lacunar spinel GaS₈Ti₄ by r2SCAN -> average Ga Bader charge 1.33 e, average Ti Bader charge 1.76 e, average S Bader charge -1.05 e
MgOSc₃ in Pmmm by r2SCAN -> ε′(633 nm) -5.7, imaginary dielectric function ε_2(633 nm) 17
HLiO₃Se in P2₁2₁2₁ by r2SCAN with spin–orbit coupling -> valence-band spin splitting 1 meV, CB spin splitting 4 meV
Al₁₂BaIr₆ in R-3m by r2SCAN -> unscreened plasma energy of the conduction electrons 3.36 eV, minimum unscreened ħω_p over polarizations 3.07 eV, energy of the lowest plasmon mode 16.57 eV, solar absorptivity of the opaque material 49 %, luminous transmittance T_lum for a 10 nm thin film 33 %, hyperbolic bandwidth 0.00 eV
KGd2AgS4 in Cmcm by r2SCAN -> hull distance 9 meV per atom, cohesive energy (E_coh) 4.78 eV/atom, mass per unit volume 4.99 g cm⁻³
PuV3O9 in C2/c by r2SCAN+U -> 2p orbital population per O atom (occupied states) 4.7, centre of gravity of the occupied O 2p states with respect to the top of the valence band -4.27 eV
HfS₆Sc₂Y in R3 by r2SCAN -> heat of formation -2.07 eV/atom
Br₉CsHf₂ in P2/c by r2SCAN+rVV10 -> average Cs Bader charge 0.87 e, average Hf Bader charge 2.29 e, average Br Bader charge -0.61 e
SbSiTe₂Y₄ in P2/m by r2SCAN+rVV10 -> heat of formation -1.44 eV/atom
CsNa3PbO4 in P-1 by r2SCAN -> conduction-band effective mass 0.51 mₑ
BiSb3Te6 in P21/m by r2SCAN+rVV10 -> average Bi Bader charge 0.76 e, average Sb Bader charge 0.61 e, average Te Bader charge -0.43 e
Pt₃TaTi₂ in Imma by r2SCAN -> heat of formation -0.88 eV/atom